First-principles data

With r2SCAN, we obtain for U2Co3Ge [P63/mmc] a magnitude of CQ(Ge) of 7.70 MHz and a highest Ge NQR frequency of 1.28 MHz.

Calculations on Nb₃VSe₈ [No. 166] with r2SCAN+rVV10 yield a magnitude of CQ(V) of 4.57 MHz and a highest V NQR frequency of 0.978 MHz.

Calculations on NbFe₃B₂ [No. 65] with r2SCAN yield a magnitude of CQ(B) of 0.602 MHz and a highest B NQR frequency of 0.301 MHz.

With r2SCAN+rVV10, we obtain for Ba₆As₂NS [No. 14] a magnitude of CQ(N) of 0.446 MHz, a highest N NQR frequency of 0.433 MHz, a Vzz at the S nucleus of -1.53 ×10²¹ V/m², a sulfur electric field gradient (EFG) asymmetry parameter of 0.97, a magnitude of CQ(S) of 2.57 MHz and a highest S NQR frequency of 1.47 MHz.

Calculations on ZnGa₂TeO₆ [No. 15] with r2SCAN yield a magnitude of CQ(Ga) of 18.2 MHz, a highest Ga NQR frequency of 10.3 MHz, a Vzz at the Te nucleus of -34.1 ×10²¹ V/m² and a tellurium electric field gradient (EFG) asymmetry parameter of 0.43.

With r2SCAN+U, we obtain for SrTiF₅ [No. 15] a magnitude of CQ(Ti) of 22.8 MHz and a highest Ti NQR frequency of 4.86 MHz.

Calculations on KMnCrSe3 [P21/m] with r2SCAN yield a magnitude of CQ(Mn) of 21.7 MHz, a highest Mn NQR frequency of 6.51 MHz, a Vzz at the Cr nucleus of 1.45 ×10²¹ V/m², a chromium electric field gradient (EFG) asymmetry parameter of 0.46, a magnitude of CQ(Cr) of 5.27 MHz and a highest Cr NQR frequency of 2.73 MHz.

Calculations on Ba₂FeRuO₆ [No. 225] with r2SCAN+U yield a magnitude of CQ(O) of 5.80 MHz and a highest O NQR frequency of 1.74 MHz.

Calculations on MnRh₃Ge₂ [No. 194] with r2SCAN yield a magnitude of CQ(Ge) of 43.7 MHz and a highest Ge NQR frequency of 7.28 MHz.

With r2SCAN+rVV10, we obtain for Ba₂Sr₅Bi₃O₂ [No. 139] a magnitude of CQ(O) of 0.397 MHz and a highest O NQR frequency of 0.119 MHz.

With r2SCAN, we obtain for ScCoAl [Pnma] a magnitude of CQ(Co) of 30.5 MHz, a highest Co NQR frequency of 6.31 MHz, a Vzz at the Al nucleus of -1.89 ×10²¹ V/m², an aluminum electric field gradient (EFG) asymmetry parameter of 0.04, a magnitude of CQ(Al) of 6.69 MHz and a highest Al NQR frequency of 2.01 MHz.

Calculations on KInVCl₆ [No. 163] with r2SCAN+U+rVV10 yield a magnitude of CQ(In) of 17.4 MHz, a highest In NQR frequency of 2.90 MHz, a Vzz at the V nucleus of 0.26 ×10²¹ V/m², a vanadium electric field gradient (EFG) asymmetry parameter of 0.06, a magnitude of CQ(V) of 0.321 MHz and a highest V NQR frequency of 0.069 MHz.

With r2SCAN+rVV10, we obtain for CsLaSeS [No. 160] a magnitude of CQ(La) of 28.9 MHz, a highest La NQR frequency of 6.19 MHz, a Vzz at the Se nucleus of 0.77 ×10²¹ V/m², a selenium electric field gradient (EFG) asymmetry parameter of 0.00, a Vzz at the S nucleus of 0.117 ×10²¹ V/m² and a sulfur electric field gradient (EFG) asymmetry parameter of 0.00.

Calculations on Li₂Ba₂US₅ [No. 12] with r2SCAN yield a magnitude of CQ(Ba) of 41.5 MHz and a highest Ba NQR frequency of 21.8 MHz.

Calculations on LiUGeO₅ [No. 15] with r2SCAN+U yield a magnitude of CQ(Ge) of 9.23 MHz and a highest Ge NQR frequency of 1.50 MHz.

Calculations on La3Pd6Zn2 [Im-3m] with r2SCAN yield a magnitude of CQ(Pd) of 214 MHz, a highest Pd NQR frequency of 59.3 MHz, a Vzz at the Zn nucleus of 6.93 ×10²¹ V/m², a zinc electric field gradient (EFG) asymmetry parameter of 0.00, a magnitude of CQ(Zn) of 20.5 MHz and a highest Zn NQR frequency of 6.14 MHz.